## bare C54-TiSi2(001), surface Ti atom (bonded to H and 8 Si; level with the adsorbate-free surface's top heavy atom) beside adsorbed atomic H, coverage 0.64 per nm²
r2SCAN+rVV10 results
remark: the thin slab distorts; the surface is metastable, as it has a lower form
bond length d(Ti-H): 1.99 Å
d_min(Ti–Si): 2.55 Å
d_max(Ti–Si): 2.89 Å